We ran harmonic transition-state theory on r²SCAN+rVV10//rev-vdW-DF2 on the decomposition of Al(C$_{2}$H$_{5}$)$_{3}$* to Al(C$_{2}$H$_{5}$)$_{2}$* + C$_{2}$H$_{5}$* on F-covered Al/Rh-terminated RhAl(110) at 9.9 F/nm² (cell cross-section 1.01 nm^2) (remark: the same calculation in rev-vdW-DF2 missed its lab check on clean surfaces' barriers; the layer has a lower arrangement that the search missed; the surface itself rearranges; counts from the reactant's rearranged layer; the top may be too high, as its layer is in a higher form than the reactant's; the search may have missed a lower arrangement of the layer; may include a further rebuilding of the surface; any barrier to entering the layer is left out; may be too fast, as any rise to the separated fragments isn't counted) and found that its log10 of the reaction probability per collision from the gas (300 °C, if the layer doesn't block it) is 0.0.
When the transfer of one hydrogen atom from Co(CH$_{2}$CHCH$_{2}$)(CO)$_{3}$* to the surface, leaving Co(CH$_{2}$CHCH)(CO)$_{3}$*, on Co/Si-terminated CoSi(100) at an initial coverage of 20.5 Co* per nm² (cell cross-section 1.56 nm^2) is calculated with harmonic transition-state theory on rev-vdW-DF2 (remark: this method missed its lab check on clean surfaces' barriers; DFT didn't follow the whole path; may be too fast, as any rise to the separated fragments isn't counted), the log10 of the reaction probability per collision from the gas (300 °C) is 0.0.
We ran harmonic transition-state theory on rev-vdW-DF2 on the reaction Cu(hfac)(cod)* → Cu(cod)* + hfac* on Al-terminated θ-CuAl2(001) precovered with 1.6 CH3CH(CH2)CH3 per nm² (1.83 nm² cell, cod: 1,5-cyclooctadiene, hfac: hexafluoroacetylacetonate) (remark: this method missed its lab check on clean surfaces' barriers; the layer has a lower arrangement that the search missed; the layer rearranges into a lower form than its reference; no saddle was found on the path; may be too fast, as any rise to the separated fragments isn't counted) and found that its log10 of the reaction probability per collision from the gas (300 °C, if the layer doesn't block it) is 0.0.
We ran harmonic transition-state theory on optB88-vdW//rev-vdW-DF2 on the reaction Mo(PF3)6* → Mo(PF3)5* + PF3* on Si-terminated tetragonal MoSi2(112) precovered with 1.8 PF3 per nm² (cell cross-section 1.65 nm^2) (remark: the same calculation in rev-vdW-DF2 missed its lab check on clean surfaces' barriers; counts from the reactant's rearranged layer; may be too fast, as any rise to the separated fragments isn't counted) and found that its log10 of the reaction probability per collision from the gas (300 °C, if the layer doesn't block it) is -6.6.
When the reaction Ti(N(CH3)2)2Cl2* → Ti(N(CH3)2)2Cl* + Cl* on Al-terminated γ-TiAl(110) precovered with 6.6 H per nm² (cell cross-section 1.37 nm^2) is calculated with harmonic transition-state theory on r²SCAN+rVV10//rev-vdW-DF2 (remark: the same calculation in rev-vdW-DF2 missed its lab check on clean surfaces' barriers; the energy of spin polarization is rev-vdW-DF2's; counts from the reactant's rearranged layer; the slab's lower magnetic state isn't used; may be too fast, as any rise to the separated fragments isn't counted), the log10 of the reaction probability per collision from the gas (300 °C, if the layer doesn't block it) is 0.0.
We ran harmonic transition-state theory on optB88-vdW//rev-vdW-DF2 on CH$_{3}$CH$_{2}$I* → C$_{2}$H$_{5}$* + I* on ethylbenzene-precovered Mo(110) (1.7 molecules/nm²) (1.75 nm² cell, PhEt: ethylbenzene) (remark: the same calculation in rev-vdW-DF2 missed its lab check on clean surfaces' barriers; a structure isn't fully relaxed; the search may have missed a lower arrangement of the layer; any barrier to entering the layer is left out) and found that its log10 of the reaction probability per collision from the gas (300 °C, if the layer doesn't block it) is 0.0.
We ran harmonic transition-state theory on optB88-vdW//rev-vdW-DF2 on HCOOH(ads) → CHOH(ads) + O(ads) on acetylacetonate-covered Ru(10$\bar{1}$5) (1.8 ligands/nm²) (1.69 nm² cell, acac: acetylacetonate) (remark: the same calculation in rev-vdW-DF2 missed its lab check on clean surfaces' barriers; the barrier may be far too high, as the path may not begin at the reactant's lowest pose; the barrier may be too low, as DFT didn't follow the whole path; any barrier to entering the layer is left out) and found that its log10 of the reaction probability per collision from the gas (300 °C, if the layer doesn't block it) is 0.0.
We ran harmonic transition-state theory on rev-vdW-DF2 on the reaction Al(N(CH3)2)3* → Al(N(CH3)2)2* + N(CH3)2* on Al/Ni-terminated NiAl(110) precovered with 2.4 Me-amd per nm² (1.64 nm² cell, Me-amd: N,N'-dimethylacetamidinate) (remark: this method missed its lab check on clean surfaces' barriers; the saddle has no imaginary mode on a rigid slab; any barrier to entering the layer is left out; may be too fast, as any rise to the separated fragments isn't counted) and found that its log10 of the reaction probability per collision from the gas (300 °C, if the layer doesn't block it) is -4.6.
When the dissociation of adsorbed RhCl(PF3)2 into adsorbed Rh(PF3)2 and Cl on Si-precovered Rh(211) (4.5 Si atoms per nm²) (A = 1.78 nm²) is calculated with harmonic transition-state theory on optB88-vdW//rev-vdW-DF2 (remark: the same calculation in rev-vdW-DF2 missed its lab check on clean surfaces' barriers; the barrier may be far too high, as the path may not begin at the reactant's lowest pose; the barrier may be far too high, as the top wasn't joined to the reactant; no saddle, as the path falls straight to the products; may be too fast, as any rise to the separated fragments isn't counted), the log10 of the reaction probability per collision from the gas (300 °C) is 0.0.
When Ni(CH$_{2}$CHCH$_{2}$)$_{2}$(ads) → Ni(CH$_{2}$CHCH$_{2}$)(CH$_{2}$CCH$_{2}$)(ads) + H(ads) on Ni-terminated δ-Ni$_{2}$Si(100) (axes b < a < c), I-precovered at 4.8 nm⁻² (cell cross-section 1.05 nm^2) is calculated with harmonic transition-state theory on optB88-vdW//rev-vdW-DF2 (remark: the same calculation in rev-vdW-DF2 missed its lab check on clean surfaces' barriers; the barrier may be too high, as the path starts above the reactants' lowest state; the layer rearranges into a higher form than its reference, and a lower one may exist; may be too fast, as any rise to the separated fragments isn't counted), the log10 of the reaction probability per collision from the gas (300 °C, if the layer doesn't block it) is -10.4.
We ran harmonic transition-state theory on rev-vdW-DF2 on the reaction SiH$_{2}$I$_{2}$* → SiHI$_{2}$* + H* on Si-terminated IrSi(011) (axes b < a < c) precovered with 19.1 Ir per nm² (cell cross-section 1.57 nm^2) (remark: this method missed its lab check on clean surfaces' barriers; the saddle has no imaginary mode on a rigid slab; the surface itself rearranges) and found that its log10 of the reaction probability per collision from the gas (300 °C) is 0.0.
When the reaction IrCp(CO)2* → IrCp(CO)* + CO* on Ir(100) is calculated with harmonic transition-state theory on rev-vdW-DF2 (remark: this method missed its lab check on barriers; it probably has a faster way to split; no saddle, as the path falls straight to the products), the log10 of the reaction probability per collision from the gas (300 °C) is 0.0.
We ran harmonic transition-state theory on RPBE//rev-vdW-DF2 on the reaction RuCl2(CO)3* → RuCl2(CO)2* + CO* on Al-terminated RuAl(100) precovered with 13.0 H per nm² (1.07 nm² cell) (remark: the barrier may be too high, as the path starts above the reactants' lowest state; the layer rearranges into a higher form than its reference, and a lower one may exist; any barrier to entering the layer is left out; may be too fast, as any rise to the separated fragments isn't counted) and found that its log10 of the reaction probability per collision from the gas (300 °C, if the layer doesn't block it) is 0.0.
We ran harmonic transition-state theory on optB88-vdW//rev-vdW-DF2 on the reaction Si$_{2}$H$_{6}$* → SiH$_{3}$SiH$_{2}$* + H* on Si-terminated NbSi$_{2}$(10$\bar{1}$2) precovered with 7.8 CH$_{3}$ per nm² (cell cross-section 1.53 nm^2) (remark: the same calculation in rev-vdW-DF2 missed its lab check on clean surfaces' barriers; the surface itself rearranges; the layer rearranges into a higher form than its reference, and a lower one may exist; may include a further rebuilding of the surface; any barrier to entering the layer is left out; only an estimate, as no saddle converged) and found that its log10 of the reaction probability per collision from the gas (300 °C, if the layer doesn't block it) is -4.6.
When Si$_{3}$H$_{8}$(ads) → SiH$_{3}$SiH$_{2}$(ads) + SiH$_{3}$(ads) on the Si-terminated (110) surface of Mo$_{3}$Si at a CO precoverage of 3.0 nm⁻² (cell cross-section 1.35 nm^2) is calculated with harmonic transition-state theory on rev-vdW-DF2 (remark: this method missed its lab check on clean surfaces' barriers), the log10 of the reaction probability per collision from the gas (300 °C, if the layer doesn't block it) is 0.0.
We ran harmonic transition-state theory on RPBE//rev-vdW-DF2 on the reaction Al(CH3CH(CH2)CH3)3* → Al(CH3CH(CH2)CH3)2* + CH3CH(CH2)CH3* on Al/Sc-terminated Al3Sc(111) precovered with 2.5 (Cp) per nm² (2.03 nm² cell) (remark: the surface itself rearranges; any barrier to entering the layer is left out; may be too fast, as any rise to the separated fragments isn't counted) and found that its log10 of the reaction probability per collision from the gas (300 °C, if the layer doesn't block it) is -28.7.
When the reaction Co(tmeda)Cl2* → Co(CH3N(CH3)CH2CHN(CH3)CH3)Cl2* + H* on Si-terminated CoSi2(111) precovered with 8.1 H per nm² (1.49 nm² cell, tmeda: tetramethylethylenediamine) is calculated with harmonic transition-state theory on optB88-vdW//rev-vdW-DF2 (remark: the same calculation in rev-vdW-DF2 missed its lab check on clean surfaces' barriers; the layer has a lower arrangement that the search missed; the barrier may be too low, as DFT didn't follow the whole path; may be too fast, as any rise to the separated fragments isn't counted), the log10 of the reaction probability per collision from the gas (300 °C, if the layer doesn't block it) is 0.0.
When the reaction Si3H8* → SiH3SiHSiH3* + H* on Si-terminated MnP-type RhSi(011) (axes b < a < c) precovered with 4.4 PF3 per nm² (cell cross-section 1.58 nm^2) is calculated with harmonic transition-state theory on optB88-vdW//rev-vdW-DF2 (remark: the same calculation in rev-vdW-DF2 missed its lab check on clean surfaces' barriers), the log10 of the reaction probability per collision from the gas (300 °C, if the layer doesn't block it) is -7.0.
When the reaction SiH$_{2}$I$_{2}$* → SiHI$_{2}$* + H* on Si-terminated TaSi$_{2}$(10$\bar{1}$2) precovered with 7.9 CH$_{3}$ per nm² (cell cross-section 1.53 nm^2) is calculated with harmonic transition-state theory on r²SCAN+rVV10//rev-vdW-DF2 (remark: the same calculation in rev-vdW-DF2 missed its lab check on clean surfaces' barriers; the layer has a lower arrangement that the search missed; the surface itself rearranges; the saddle is mainly another motion than the bond's breaking), the log10 of the reaction probability per collision from the gas (300 °C, if the layer doesn't block it) is -4.7.